Calculations on CoPdS2 [P-6m2, hexagonal] with OFR2 yield a volume of 15.1 Å³ per atom. Calculations on Ta2Cr3C2N3 [P3m1] (-0.75% biaxial strain in the (0001) plane) with PBEsol yield a volume of 9.1 Å³ per atom. Calculations on Y2Ni2Si [Immm] with PBEsol yield a volume of 17.3 Å³ per atom. With MACE-MPA-0 (machine-learned potential), we obtain for ZrCoZn5 [P4/mmm, tetragonal] (biaxial ε∥ = -2.4%, (001) plane) a volume of 16.0 Å³ per atom.